With r2SCAN+rVV10, we obtain for gallium-doped Hf0.5Zr0.5O2, antipolar orthorhombic phase (Pbca), 6.25% of cation sites doped, 1.56% of oxygen sites vacant as compensation (epitaxially strained to the (111) plane of the polar phase at -1% biaxial strain, in its own lowest-energy orientation, single Hf15Zr15Ga2O63 SQS) a mean Bader net atomic charge on gallium of 2.01 e, a mean Bader net atomic charge on hafnium of 2.73 e, a mean Bader net atomic charge on zirconium of 2.68 e and a mean Bader net atomic charge on oxygen of -1.35 e. With r2SCAN+rVV10, we obtain for h-BN-like bulk GaN (layers kept flat) with 12.5% of the cations replaced by Ca and 4.17% of the N atoms removed for charge compensation (unstressed, disorder represented by a single Ga42Ca6N46 quasirandom cell) a mean Bader net atomic charge on gallium of 1.66 e, a mean Bader net atomic charge on calcium of 1.40 e and a mean Bader net atomic charge on nitrogen of -1.70 e. Calculations on Er-doped wurtzite GaN with Er on 8.33% of cation sites (unstressed, disorder represented by a single Ga44Er4N48 quasirandom cell) with r2SCAN+rVV10 yield a mean Bader net atomic charge on gallium of 1.66 e, a mean Bader net atomic charge on erbium of 1.93 e and a mean Bader net atomic charge on nitrogen of -1.68 e.